Calculated properties

Br atom loss from gas-phase CHBrI⁻ to give CHI⁻
functional: ωB97M-V//ωB97X-D3(BJ)
remark: not checked against measurements
dissociation energy D_0: 3.10 eV

gas-phase ion-pair formation e⁻ + GeCl2(py) → GeCl2⁻ + pyridine⁺ + e⁻, py: pyridine
functional: B2GP-PLYP-D3(BJ)//ωB97X-D3(BJ)
remark: not checked against measurements
0 K thermochemical threshold energy: 8.77 eV

amorphous SiO2 with 4.1 OH per nm², C atom (in a molecule with no bond to the surface; bonded to 3 H and S) of intact adsorbed MeSO3H, coverage 0.69 per nm²
functional: r2SCAN+rVV10
remark: one small patch, and a learned potential made the glass; the surface is metastable, as it has a lower form
bond length d(C-H): 1.09 angstrom
bond length d(C-S): 1.76 angstrom
height z (z = 0 at the top heavy atom of the adsorbate-free surface): -2.3 angstrom

H2S on fluorinated bixbyite Y2O3(111) (3.1 bridging F/nm²), coverage 0.52 per nm², reacted: split into SH (on Y) and H (on O), 1 S-H bond opened
functional: HSE06-D3//r2SCAN+rVV10
remark: not checked against measurements; other products may be lower
E_ads for reactive adsorption from the gas phase (negative if exothermic): -2.06 eV

the gas-phase ion-pair formation e⁻ + BMe(OMe) → BMe⁺ + OCH3⁻ + e⁻
functional: r2SCAN-D4//ωB97X-D3(BJ)
remark: not checked against measurements
0 K thermochemical threshold energy: 11.84 eV

β-Si3N4, As atom occupying a N lattice site, ground-state structure at each charge state q
functional: DFT-HSE06
remark: not checked against measurements
minimum principal component of the elastic dipole tensor for q = 0 (positive = expansive): 6.5 eV
intermediate eigenvalue of the elastic dipole tensor in charge state 0 (positive for lattice expansion): 22.8 eV
elastic dipole tensor, max. principal value (q = 0, > 0 for expansion): 31.1 eV

Na2Si2O5 in non-crystalline form, reaction Si-O + H2O → Si-OH + H-O of one molecule with one Si-O bond, at one 1.67 Å bond picked for a low product, with the attacked Si bonded to 4 O, and the leaving O to 2 Si and 1 Na at angles of 92° and 150° to the bond, at the transition state
functional: r2SCAN+rVV10
remark: a learned potential made the glass; other bonds change too
d(Si–O) between the attacked and leaving atoms: 2.23 angstrom
Si(attacked)–O(molecule) distance: 1.71 angstrom
r(O_mol···H_transferred): 0.99 angstrom
distance of the transferred hydrogen atom from the leaving oxygen atom: 1.72 angstrom

amorphous indium-zinc oxide (1:3 In:Zn), Zn atom (bonded to 4 O; 2.77 Å from the defect) at interstitial H (charge -1; as a hydroxyl; nearest metals Zn at 2.3 Å, Zn at 2.4 Å, In at 2.7 Å, Zn at 2.7 Å and Zn at 2.8 Å)
functional: DFT-r2SCAN
remark: not checked against measurements; a learned potential made the glass; it may ionize in a larger cell; metals trap two of the electrons, and in HSE06 such forms are almost never as stable as charge +1; without the cell's charged background, about 0.2 eV higher per unit of positive charge; with the core hole its sign may differ
Zn 1s XPS binding energy shift (initial-state approximation) referenced to the mean of all Zn sites in the defect-free film: 0.25 eV
initial-state Zn 1s core-level binding energy shift relative to the same atom in the defect-free structure: 0.00 eV